First-principles data

ordered Mg0.2Cd0.6Zn0.2Te [#160]
functional: LDA
V/N: 32 A^3/atom

MgAg2SnTe4 [I-4]
functional: r2SCAN
V/N: 34 A^3/atom

KTlS [#156]
functional: r2SCAN
unit cell dimension a: 4.254 angstrom
length of lattice vector c: 6.133 angstrom
D_calc: 4.760 g/cm³
mean nearest-neighbour distance: 2.927 angstrom
K–neighbour distance averaged over the 3 closest atoms: 3.063 angstrom

CaF2-type cobalt disilicide
functional: r2SCAN
density of electronic states g(E) within roughly 0.2 eV on either side of the Fermi level: 0.325 states/eV per atom
avg. Fermi velocity vF: 7.856 10⁵ m/s
Drude plasma energy ħω_p averaged over directions: 6.537 eV
ρ0λ averaged over transport directions: 9.377 10⁻¹⁶ Ω m²
lab value: plasma energy 5.8 eV (optical)